{"compound": "PtAgZn4", "space_group": "C2/m", "method": "DFT (r2SCAN)", "reflectance at a wavelength of 450 nm [%]": 56, "reflectance at a wavelength of 550 nm [%]": 65, "reflectance at a wavelength of 633 nm [%]": 67, "reflectance at a wavelength of 650 nm [%]": 67}
{"compound": "hexagonal Ti4C3S", "space_group": "P63/mmc", "method": "DFT (r2SCAN)", "reflectance at a wavelength of 450 nm [%]": 45, "reflectance at a wavelength of 550 nm [%]": 43, "reflectance at a wavelength of 633 nm [%]": 46, "reflectance at a wavelength of 650 nm [%]": 47}
{"compound": "cubic Sr2FeTiO6", "space_group": "Fm-3m", "method": "r²SCAN+U", "reflectance at a wavelength of 450 nm [%]": 17, "reflectance at a wavelength of 550 nm [%]": 10, "reflectance at a wavelength of 633 nm [%]": 6, "reflectance at a wavelength of 650 nm [%]": 6}
{"compound": "monoclinic Y2Zr3Si4", "space_group": "P21/c", "method": "DFT (r2SCAN)", "reflectance at a wavelength of 450 nm [%]": 42, "reflectance at a wavelength of 550 nm [%]": 44, "reflectance at a wavelength of 633 nm [%]": 46, "reflectance at a wavelength of 650 nm [%]": 46}
{"compound": "tetragonal SrY3Ag4", "space_group": "P4/mmm", "method": "DFT (r2SCAN)", "reflectance at a wavelength of 450 nm [%]": 37, "reflectance at a wavelength of 550 nm [%]": 36, "reflectance at a wavelength of 633 nm [%]": 45, "reflectance at a wavelength of 650 nm [%]": 49}
{"compound": "Sc2ZnGa3", "space_group": "P3m1", "method": "DFT (r2SCAN)", "reflectance at a wavelength of 450 nm [%]": 51, "reflectance at a wavelength of 550 nm [%]": 53, "reflectance at a wavelength of 633 nm [%]": 57, "reflectance at a wavelength of 650 nm [%]": 57}
{"compound": "orthorhombic NbCu", "space_group": "Cmcm", "method": "DFT (r2SCAN)", "reflectance at a wavelength of 450 nm [%]": 55, "reflectance at a wavelength of 550 nm [%]": 58, "reflectance at a wavelength of 633 nm [%]": 62, "reflectance at a wavelength of 650 nm [%]": 63}
{"compound": "tetragonal ZrRhPdZn", "space_group": "I-4m2", "method": "DFT (r2SCAN)", "reflectance at a wavelength of 450 nm [%]": 49, "reflectance at a wavelength of 550 nm [%]": 50, "reflectance at a wavelength of 633 nm [%]": 51, "reflectance at a wavelength of 650 nm [%]": 51}
{"compound": "Ti3Ga2Al", "space_group": "Cmmm", "method": "DFT (r2SCAN)", "reflectance at a wavelength of 450 nm [%]": 48, "reflectance at a wavelength of 550 nm [%]": 47, "reflectance at a wavelength of 633 nm [%]": 49, "reflectance at a wavelength of 650 nm [%]": 50}
{"compound": "rhombohedral Zr2SnP", "space_group": "R3m", "method": "DFT (r2SCAN)", "reflectance at a wavelength of 450 nm [%]": 49, "reflectance at a wavelength of 550 nm [%]": 50, "reflectance at a wavelength of 633 nm [%]": 48, "reflectance at a wavelength of 650 nm [%]": 48}
{"compound": "tetragonal Rh4PtZn5", "space_group": "P4/mmm", "method": "DFT (r2SCAN)", "reflectance at a wavelength of 450 nm [%]": 52, "reflectance at a wavelength of 550 nm [%]": 52, "reflectance at a wavelength of 633 nm [%]": 51, "reflectance at a wavelength of 650 nm [%]": 51}
{"compound": "Mo3Ir5", "space_group": "Amm2", "method": "DFT (r2SCAN)", "reflectance at a wavelength of 450 nm [%]": 63, "reflectance at a wavelength of 550 nm [%]": 61, "reflectance at a wavelength of 633 nm [%]": 62, "reflectance at a wavelength of 650 nm [%]": 62}